According to r2SCAN meta-GGA, the neutral Ga vacancy (V_Ga) (site 1 of 3) in tetragonal InGa₅P₆ in P4̄m2, no. 115 (24-atom supercell, elemental reference states) has a formation energy of 4.82 eV.
According to HSE06 hybrid DFT, neutral interstitial C (Cᵢ) in rhombohedral Sc₂AuAl₃ in R3̄m, no. 166 (24-atom supercell, elemental reference states) (remark: doubtful: it includes the strain energy of another functional's geometry) has a formation energy of 1.29 eV.
According to r2SCAN meta-GGA, a neutral Au-on-Ta antisite in Ta2Pd9Au in P4/mmm (24-atom cell, from the pure elements) (remark: doubtful) has a formation energy of 1.85 eV.
At the GGA-PBEsol level, a neutral In-on-As antisite in In3PAsSb in P-4m2 (24-atom cell, from the pure elements) (remark: doubtful) shows a formation energy of 1.73 eV.
At the GGA-PBEsol level, a neutral Se-on-Pb antisite (site 4 of 6) in Pb6SnSe4Te3 in Cm (42-atom cell, from the pure elements) (remark: doubtful) shows a formation energy of 2.20 eV.
According to GGA-PBEsol, a neutral Se antisite on the S site (Se_S) in orthorhombic ordered CdS₀.₅Se₀.₅ in Pmmn, no. 59 (32-atom supercell, elemental reference states) has a formation energy of 0.19 eV.
According to r2SCAN meta-GGA, a neutral Pt vacancy (site 6 of 7) in Pt13Ag3 in Amm2 (32-atom cell, Pt-rich) has a formation energy of 0.97 eV.
At the HSE06 hybrid DFT level, neutral interstitial O (Oᵢ) in tetragonal Ca₄MgAg₃ in P4/mmm, no. 123 (32-atom supercell, elemental reference states) (remark: doubtful: it includes the strain energy of another functional's geometry) shows a formation energy of -4.70 eV.
At the SCAN+rVV10 level, a neutral N vacancy (3-fold site) in NaHCN2 in Pbcm (40-atom cell, from the pure elements) (remark: doubtful: it includes the strain energy of another functional's geometry) shows a formation energy of 3.07 eV.
According to GGA-PBEsol, a neutral Ti antisite on the Mo site (Ti_Mo) (site 2 of 2) in trigonal Ti₂SiMoC₄ in P3m1, no. 156 (48-atom supercell, elemental reference states) has a formation energy of -1.30 eV.
According to HSE06 hybrid DFT, the neutral Pd vacancy (V_Pd) (site 2 of 5) in tetragonal ScPd₁₄Au in P4/mmm, no. 123 (32-atom supercell, elemental reference states) (remark: doubtful: it includes the strain energy of another functional's geometry) has a formation energy of 1.02 eV.
At the r2SCAN meta-GGA level, a neutral Ga antisite on the Se site (Ga_Se) (site 1 of 2) in monoclinic Y₆GaAs₂Se₃ in C2/m, no. 12 (36-atom supercell, elemental reference states) shows a formation energy of 3.33 eV.
According to BEEF-vdW, a neutral Sn-on-Ag antisite in AgSn2 in I4/mmm (27-atom cell, Ag-rich) (remark: doubtful: it includes the strain energy of another functional's geometry) has a formation energy of 0.31 eV.
According to PET-OMat-S (machine-learned potential), the neutral Al vacancy (V_Al) in tetragonal TiTaAl₂ in P4/mmm, no. 123 (32-atom supercell, elemental reference states) has a formation energy of 2.65 eV.
According to r2SCAN+SOC, a neutral Rh-on-Ti antisite in Ti3Rh2In3 in P-62m (24-atom cell, from the pure elements) has a formation energy of 1.08 eV.
According to MACE-MPA-0 (machine-learned potential), the neutral N vacancy (V_N) (site 3 of 4) in monoclinic ordered Sc₀.₁₂₅In₀.₇₅Al₀.₁₂₅N in C2/m, no. 12 (32-atom supercell, elemental reference states) has a formation energy of 1.93 eV.
At the GGA-PBEsol level, a neutral Pd antisite on the La site (Pd_La) (6-fold site) in hexagonal LaPd₄B in P6/mmm, no. 191 (36-atom supercell, elemental reference states) shows a formation energy of 4.36 eV.
At the PET-OMat-S (machine-learned potential) level, the neutral Ta vacancy (Vac_Ta) (next to 1 Al, 12 Cr and 3 Ta) in trigonal Ta₃VCr₇Al in P3m1, no. 156 (36-atom supercell, elemental reference states) shows a formation energy of 4.74 eV.
At the SevenNet-l3i5 (machine-learned potential) level, the neutral Ga vacancy (V_Ga) (site 2 of 5) in trigonal Ga₅AlN₅As in P3m1, no. 156 (48-atom supercell, elemental reference states) shows a formation energy of 3.52 eV.
At the HSE06 hybrid DFT level, the neutral P vacancy (V_P) (site 2 of 5) in triclinic TaNb₅AsP₅ in P1, no. 1 (48-atom supercell, elemental reference states) shows a formation energy of 4.59 eV.
According to LAK, a neutral Cs antisite on the Rb site (Cs_Rb) in cubic CsRbHgTe in F4̄3m, no. 216 (32-atom supercell, elemental reference states) (remark: doubtful: it includes the strain energy of another functional's geometry) has a formation energy of -0.06 eV.
At the r2SCAN+SOC level, the neutral Hf vacancy (V_Hf) (15-fold site) in monoclinic Hf₅AlSn₂ in C2/c, no. 15 (32-atom supercell, elemental reference states) (remark: doubtful: it includes the strain energy of another functional's geometry) shows a formation energy of 2.67 eV.
At the mBEEF level, the neutral Se vacancy (V_Se) (site 1 of 3) in monoclinic ordered HfSnS₂.₅Se₁.₅ in Pm, no. 6 (24-atom supercell, elemental reference states) (remark: doubtful: it includes the strain energy of another functional's geometry) shows a formation energy of 1.33 eV.
At the HSE06 hybrid DFT level, the neutral In vacancy (V_In) in tetragonal ordered In₀.₄Ga₀.₆Sb in I4̄m2, no. 119 (30-atom supercell, elemental reference states) (remark: doubtful: it includes the strain energy of another functional's geometry) shows a formation energy of 2.83 eV.